non-crystalline Hf2Si2O5N2, one He atom / transition-state theory on PBE0-D3(BJ) on r²SCAN+rVV10 geometries (remark: not checked against measurements; a learned potential made the glass; uncertain by an order of magnitude or more; a real film may be far more permeable) / 5-cell median of log₁₀ permeability at 25 °C in the dilute limit, with permeability in mol·m/(m²·s·Pa): -27.7 / 5-cell median of log₁₀ permeability at 200 °C in the dilute limit, with permeability in mol·m/(m²·s·Pa): -22.4 / 5-cell median of log₁₀ permeability at 400 °C in the dilute limit, with permeability in mol·m/(m²·s·Pa): -19.7 / 5-cell median of log₁₀ permeability at 900 °C in the dilute limit, with permeability in mol·m/(m²·s·Pa): -17.0
borosilicate glass with an atomic ratio B:Si = 4:15 (modeled as Si30B8O72), one triplet O2 molecule / transition-state theory on rev-vdW-DF2 on r²SCAN+rVV10 geometries (remark: not checked against measurements; the glass is a bond-switching model; the search can miss sites where the gas takes an electron or reacts; uncertain by an order of magnitude or more; a real film may be far more permeable) / 5-cell median of log₁₀ permeability at 25 °C in the dilute limit, with permeability in mol·m/(m²·s·Pa): -26.5 / 5-cell median of log₁₀ permeability at 200 °C in the dilute limit, with permeability in mol·m/(m²·s·Pa): -22.1 / 5-cell median of log₁₀ permeability at 400 °C in the dilute limit, with permeability in mol·m/(m²·s·Pa): -19.8 / 5-cell median of log₁₀ permeability at 900 °C in the dilute limit, with permeability in mol·m/(m²·s·Pa): -17.5
non-crystalline Na2Si2O5, one H2 molecule, at one cell's bottleneck, in a ring of 2 Na, 3 Si and 5 O atoms, centred 1.74 Å from the nearest atom of the undisturbed glass, closest contact H to O 2.01 Å / transition-state theory on r²SCAN+rVV10 (remark: not checked against measurements; a learned potential made the glass; bonds of the glass change; uncertain by an order of magnitude or more; a real film may be far more permeable) / log10 of that cell's dilute-gas permeability in mol/(m s Pa) at 25 °C: -25.5 / log10 of that cell's dilute-gas permeability in mol/(m s Pa) at 200 °C: -21.0 / log10 of that cell's dilute-gas permeability in mol/(m s Pa) at 400 °C: -18.8
amorphous MgSiO3, one Ar atom, at one cell's bottleneck, in a ring of 3 Mg, 3 Si and 6 O atoms, centred 2.03 Å from the nearest atom of the undisturbed glass, closest contact Ar to O 2.45 Å / transition-state theory on r²SCAN+rVV10 (remark: not checked against measurements; a learned potential made the glass; bonds of the glass change; one of the path's saddles is unconfirmed, so the barrier may be too low; a lower path may be missing; uncertain by an order of magnitude or more; a real film may be far more permeable) / log10 of that cell's dilute-gas permeability in mol/(m s Pa) at 25 °C: -67.2 / log10 of that cell's dilute-gas permeability in mol/(m s Pa) at 200 °C: -47.7 / log10 of that cell's dilute-gas permeability in mol/(m s Pa) at 400 °C: -37.8 / log10 of that cell's dilute-gas permeability in mol/(m s Pa) at 900 °C: -27.7
non-crystalline La2Si2O7, one H2 molecule, at one cell's bottleneck, in a ring of 2 La, 3 Si and 5 O atoms, centred 1.76 Å from the nearest atom of the undisturbed glass, closest contact H to O 1.96 Å / transition-state theory on r²SCAN+rVV10 (remark: not checked against measurements; a learned potential made the glass; a structure isn't fully relaxed; the top is approximate, as no saddle converged; uncertain by an order of magnitude or more; a real film may be far more permeable) / log10 of that cell's dilute-gas permeability in mol/(m s Pa) at 25 °C: -31.5 / log10 of that cell's dilute-gas permeability in mol/(m s Pa) at 200 °C: -24.8 / log10 of that cell's dilute-gas permeability in mol/(m s Pa) at 400 °C: -21.3 / log10 of that cell's dilute-gas permeability in mol/(m s Pa) at 900 °C: -17.7
amorphous SiO2 of low density, one NO molecule, at one cell's bottleneck, centred 3.44 Å from the nearest atom of the undisturbed glass, closest contact O to O 3.07 Å / transition-state theory on r²SCAN+rVV10 (remark: not checked against measurements; the glass is a bond-switching model; the search can miss sites where the gas takes an electron or reacts; what the saddle joins is unconfirmed; the top is approximate, as no saddle converged; uncertain by an order of magnitude or more; a real film may be far more permeable) / log10 of that cell's dilute-gas permeability in mol/(m s Pa) at 25 °C: -10.7 / log10 of that cell's dilute-gas permeability in mol/(m s Pa) at 200 °C: -11.6 / log10 of that cell's dilute-gas permeability in mol/(m s Pa) at 400 °C: -12.0 / log10 of that cell's dilute-gas permeability in mol/(m s Pa) at 900 °C: -12.2
non-crystalline InGaZnO4, one Kr atom, bottleneck geometry for a single cell: centre to nearest atom of the empty glass 1.64 Å, shortest guest–glass separation Kr···Zn 2.60 Å / transition-state theory on r²SCAN+rVV10 (remark: not checked against measurements; a learned potential made the glass; bonds of the glass change; the gas only turns or shifts at the saddle; one of the path's saddles is unconfirmed, so the barrier may be too low; a lower path may be missing; uncertain by an order of magnitude or more; a real film may be far more permeable) / log10 of that cell's dilute-gas permeability in mol/(m s Pa) at 25 °C: -98.3 / log10 of that cell's dilute-gas permeability in mol/(m s Pa) at 200 °C: -67.3 / log10 of that cell's dilute-gas permeability in mol/(m s Pa) at 400 °C: -51.6
non-crystalline GeSe2, one Kr atom / transition-state theory on rev-vdW-DF2 on r²SCAN+rVV10 geometries (remark: not checked against measurements; a learned potential made the glass; uncertain by an order of magnitude or more; a real film may be far more permeable; in some cells one of the path's saddles is unconfirmed, so the barrier may be too low) / 5-cell median of log₁₀ permeability at 25 °C in the dilute limit, with permeability in mol·m/(m²·s·Pa): -29.8 / 5-cell median of log₁₀ permeability at 200 °C in the dilute limit, with permeability in mol·m/(m²·s·Pa): -24.0 / 5-cell median of log₁₀ permeability at 400 °C in the dilute limit, with permeability in mol·m/(m²·s·Pa): -21.0